Calculated properties

Within HSE06@PBE, the hexagonal cadmium(II) selenide(10-10) surface (slab thickness = 14.9 Å) is found to have a theoretical minimum vertical band gap of 1.812 eV. Measurements on bulk CdSe (hexagonal, P63mc) find a band gap of 1.8 eV.